DFT results

| formula | space group | system | method | result |
|---|---|---|---|---|
| Cr$_8$N | P4$_2$/mnm | (100) surface, film 16.5 angstroms in thickness | LDA | WF 5.03 eV |
| SiTe$_2$ | Ibam | - | PET-OMat-S+D3(BJ) (machine-learned potential) | formation enthalpy 0.02 eV/atom |